rhombohedral ScCu4ZnAl2 (R-3m, #166) was studied in DFT (r2SCAN), where its plasma frequency ωp equals 5.86 eV, its √⟨v_F²⟩ equals 6.44 ×10⁵ m/s, its resistivity–mean free path product (ρλ) equals 9.88 ×10⁻¹⁶ Ω m², its lowest plasma frequency ωp equals 5.58 eV, its ωp,max equals 6.37 eV and its ρλ along the most favorable axis equals 8.47 ×10⁻¹⁶ Ω m².
Within DFT (r2SCAN), monoclinic Rh3Ir7 (C2/m, #12) is found to have a plasma frequency ωp of 8.31 eV, a √⟨v_F²⟩ of 6.18 ×10⁵ m/s, a resistivity–mean free path product (ρλ) of 4.74 ×10⁻¹⁶ Ω m², a lowest plasma frequency ωp of 7.66 eV, an ωp,max of 8.74 eV and a ρλ along the most favorable axis of 4.34 ×10⁻¹⁶ Ω m².
Sr2NiGa3Ge4 (P-4m2) was studied in DFT (r2SCAN), where its plasma frequency ωp equals 4.45 eV, its √⟨v_F²⟩ equals 6.92 ×10⁵ m/s, its resistivity–mean free path product (ρλ) equals 21.1 ×10⁻¹⁶ Ω m², its lowest plasma frequency ωp equals 1.25 eV, its ωp,max equals 5.38 eV and its ρλ along the most favorable axis equals 14.9 ×10⁻¹⁶ Ω m².
Within DFT (r2SCAN), tetragonal Sr3Sn4Sb (I4/mcm, #140) is found to have a plasma frequency ωp of 1.99 eV, a √⟨v_F²⟩ of 3.04 ×10⁵ m/s, a resistivity–mean free path product (ρλ) of 41.5 ×10⁻¹⁶ Ω m², a lowest plasma frequency ωp of 1.83 eV, an ωp,max of 2.07 eV and a ρλ along the most favorable axis of 40.3 ×10⁻¹⁶ Ω m².
Within DFT (r2SCAN), tetragonal TiMoSn (I4/mmm, #139) is found to have a plasma frequency ωp of 3.57 eV, a √⟨v_F²⟩ of 3.27 ×10⁵ m/s, a resistivity–mean free path product (ρλ) of 14.2 ×10⁻¹⁶ Ω m², a lowest plasma frequency ωp of 0.47 eV, an ωp,max of 4.37 eV and a ρλ along the most favorable axis of 9.52 ×10⁻¹⁶ Ω m².
Within DFT (r2SCAN), trigonal Nb4VMo (P-3m1, #164) is found to have a plasma frequency ωp of 6.30 eV, a √⟨v_F²⟩ of 5.00 ×10⁵ m/s, a resistivity–mean free path product (ρλ) of 6.77 ×10⁻¹⁶ Ω m², a lowest plasma frequency ωp of 6.20 eV, an ωp,max of 6.50 eV and a ρλ along the most favorable axis of 6.47 ×10⁻¹⁶ Ω m².
Within DFT (r2SCAN), tetragonal MnCu8 (I4/mmm, #139) is found to have a plasma frequency ωp of 5.48 eV, a √⟨v_F²⟩ of 5.94 ×10⁵ m/s, a resistivity–mean free path product (ρλ) of 10.5 ×10⁻¹⁶ Ω m², a lowest plasma frequency ωp of 5.19 eV, an ωp,max of 6.02 eV and a ρλ along the most favorable axis of 9.17 ×10⁻¹⁶ Ω m².
Within r²SCAN+rVV10, rhombohedral Sn2SbTe (R-3m, #166) is found to have a plasma frequency ωp of 6.71 eV, a √⟨v_F²⟩ of 9.17 ×10⁵ m/s, a resistivity–mean free path product (ρλ) of 10.9 ×10⁻¹⁶ Ω m², a lowest plasma frequency ωp of 6.31 eV, an ωp,max of 6.90 eV and a ρλ along the most favorable axis of 10.4 ×10⁻¹⁶ Ω m².
Within DFT (r2SCAN), rhombohedral Cu2CoTi3S8 (R-3m, #166) is found to have a plasma frequency ωp of 1.72 eV, a √⟨v_F²⟩ of 2.43 ×10⁵ m/s, a resistivity–mean free path product (ρλ) of 42.4 ×10⁻¹⁶ Ω m², a lowest plasma frequency ωp of 1.48 eV, an ωp,max of 2.13 eV and a ρλ along the most favorable axis of 29.4 ×10⁻¹⁶ Ω m².
Within DFT (r2SCAN), rhombohedral MgAg6Zn8 (R-3, #148) is found to have a plasma frequency ωp of 5.92 eV, a √⟨v_F²⟩ of 8.84 ×10⁵ m/s, a resistivity–mean free path product (ρλ) of 13.2 ×10⁻¹⁶ Ω m², a lowest plasma frequency ωp of 5.25 eV, an ωp,max of 7.06 eV and a ρλ along the most favorable axis of 9.61 ×10⁻¹⁶ Ω m².
Within DFT (r2SCAN), Zr4CuZn (P4/mmm) is found to have a plasma frequency ωp of 3.68 eV, a √⟨v_F²⟩ of 3.60 ×10⁵ m/s, a resistivity–mean free path product (ρλ) of 13.6 ×10⁻¹⁶ Ω m², a lowest plasma frequency ωp of 2.95 eV, an ωp,max of 4.00 eV and a ρλ along the most favorable axis of 11.3 ×10⁻¹⁶ Ω m².
Within DFT (r2SCAN), tetragonal Nb2VFe (P4/mmm, #123) is found to have a plasma frequency ωp of 5.12 eV, a √⟨v_F²⟩ of 4.18 ×10⁵ m/s, a resistivity–mean free path product (ρλ) of 8.65 ×10⁻¹⁶ Ω m², a lowest plasma frequency ωp of 5.06 eV, an ωp,max of 5.14 eV and a ρλ along the most favorable axis of 8.45 ×10⁻¹⁶ Ω m².
LaYIr2Ge4 (Immm) was studied in DFT (r2SCAN), where its plasma frequency ωp equals 2.98 eV, its √⟨v_F²⟩ equals 4.18 ×10⁵ m/s, its resistivity–mean free path product (ρλ) equals 25.6 ×10⁻¹⁶ Ω m², its lowest plasma frequency ωp equals 1.94 eV, its ωp,max equals 4.30 eV and its ρλ along the most favorable axis equals 13.3 ×10⁻¹⁶ Ω m².
Mn3As2 (C2/m) was studied in DFT (r2SCAN), where its plasma frequency ωp equals 1.98 eV, its √⟨v_F²⟩ equals 2.96 ×10⁵ m/s, its resistivity–mean free path product (ρλ) equals 41.3 ×10⁻¹⁶ Ω m², its lowest plasma frequency ωp equals 1.08 eV, its ωp,max equals 2.81 eV and its ρλ along the most favorable axis equals 21.8 ×10⁻¹⁶ Ω m².
Within DFT (r2SCAN), orthorhombic PdPtB (Fdd2, #43) is found to have a plasma frequency ωp of 4.19 eV, a √⟨v_F²⟩ of 5.50 ×10⁵ m/s, a resistivity–mean free path product (ρλ) of 16.7 ×10⁻¹⁶ Ω m², a lowest plasma frequency ωp of 3.36 eV, an ωp,max of 4.98 eV and a ρλ along the most favorable axis of 12.6 ×10⁻¹⁶ Ω m².
Within DFT (r2SCAN), tetragonal Au2Ge2Bi (I4/mmm, #139) is found to have a plasma frequency ωp of 5.74 eV, a √⟨v_F²⟩ of 8.19 ×10⁵ m/s, a resistivity–mean free path product (ρλ) of 13.7 ×10⁻¹⁶ Ω m², a lowest plasma frequency ωp of 3.85 eV, an ωp,max of 6.48 eV and a ρλ along the most favorable axis of 11.2 ×10⁻¹⁶ Ω m².
Within DFT (r2SCAN), Ba5Pd2Sb (I4/mcm) is found to have a plasma frequency ωp of 1.71 eV, a √⟨v_F²⟩ of 2.35 ×10⁵ m/s, a resistivity–mean free path product (ρλ) of 42.5 ×10⁻¹⁶ Ω m², a lowest plasma frequency ωp of 1.31 eV, an ωp,max of 1.88 eV and a ρλ along the most favorable axis of 35.4 ×10⁻¹⁶ Ω m².
Within DFT (r2SCAN), orthorhombic YVFe10Co (Imm2, #44) is found to have a plasma frequency ωp of 3.21 eV, a √⟨v_F²⟩ of 3.23 ×10⁵ m/s, a resistivity–mean free path product (ρλ) of 19.1 ×10⁻¹⁶ Ω m², a lowest plasma frequency ωp of 2.98 eV, an ωp,max of 3.50 eV and a ρλ along the most favorable axis of 17.2 ×10⁻¹⁶ Ω m².
LaNiPtSn2 (P21/m) was studied in DFT (r2SCAN), where its plasma frequency ωp equals 4.05 eV, its √⟨v_F²⟩ equals 4.93 ×10⁵ m/s, its resistivity–mean free path product (ρλ) equals 15.5 ×10⁻¹⁶ Ω m², its lowest plasma frequency ωp equals 2.96 eV, its ωp,max equals 4.50 eV and its ρλ along the most favorable axis equals 12.4 ×10⁻¹⁶ Ω m².
tetragonal YVGe (P4/nmm, #129) was studied in DFT (r2SCAN), where its plasma frequency ωp equals 3.07 eV, its √⟨v_F²⟩ equals 4.24 ×10⁵ m/s, its resistivity–mean free path product (ρλ) equals 22.7 ×10⁻¹⁶ Ω m², its lowest plasma frequency ωp equals 1.75 eV, its ωp,max equals 3.55 eV and its ρλ along the most favorable axis equals 17.2 ×10⁻¹⁶ Ω m².
orthorhombic Au3Sb (Pmmn, #59) was studied in DFT (r2SCAN), where its plasma frequency ωp equals 6.09 eV, its √⟨v_F²⟩ equals 8.82 ×10⁵ m/s, its resistivity–mean free path product (ρλ) equals 12.4 ×10⁻¹⁶ Ω m², its lowest plasma frequency ωp equals 5.44 eV, its ωp,max equals 6.96 eV and its ρλ along the most favorable axis equals 9.85 ×10⁻¹⁶ Ω m².
monoclinic YAu2Zn3 (C2/m, #12) was studied in DFT (r2SCAN), where its plasma frequency ωp equals 4.50 eV, its √⟨v_F²⟩ equals 6.24 ×10⁵ m/s, its resistivity–mean free path product (ρλ) equals 16.4 ×10⁻¹⁶ Ω m², its lowest plasma frequency ωp equals 3.23 eV, its ωp,max equals 5.99 eV and its ρλ along the most favorable axis equals 9.39 ×10⁻¹⁶ Ω m².
trigonal Y2Pt6Ge (P-3m1, #164) was studied in DFT (r2SCAN), where its plasma frequency ωp equals 3.69 eV, its √⟨v_F²⟩ equals 5.15 ×10⁵ m/s, its resistivity–mean free path product (ρλ) equals 20.3 ×10⁻¹⁶ Ω m², its lowest plasma frequency ωp equals 3.47 eV, its ωp,max equals 4.10 eV and its ρλ along the most favorable axis equals 15.9 ×10⁻¹⁶ Ω m².
monoclinic Ba6Au3Br2 (C2/m, #12) was studied in DFT (r2SCAN), where its plasma frequency ωp equals 1.51 eV, its √⟨v_F²⟩ equals 2.59 ×10⁵ m/s, its resistivity–mean free path product (ρλ) equals 58.5 ×10⁻¹⁶ Ω m², its lowest plasma frequency ωp equals 1.29 eV, its ωp,max equals 1.75 eV and its ρλ along the most favorable axis equals 43.1 ×10⁻¹⁶ Ω m².